Computed values

Formula, Space group, System, Theory, Result
Li₃CuCl₄, R3m, "V_Cl[0] defect (site 3 of 4), 32-atom supercell, elemental reference states", r2SCAN+rVV10, E_f 5.1 eV
A15 Nb3Sn, Pm-3n, "Zn substituting for Sn, 1 in 8", r2SCAN, substitutional energy 1.2 eV
(112̄0)-oriented ZnHfN₂ surface, R3̄m, t_film = 8.3 Å, vdW-DF3-opt1, "theoretical direct gap Eg,dir 1.300 eV"
Pb₂Sn₂S₂TeSe, C2/m, -, N12, enthalpy of formation -0.4 eV/atom